| Crystal | Symmetry | Method | Energy of mixing from Y2CS and Y2CSe in the R-3m structure [meV/atom] |
|---|---|---|---|
| Y6C3SeS2 | No. 12 | HSE06 | 5.098 |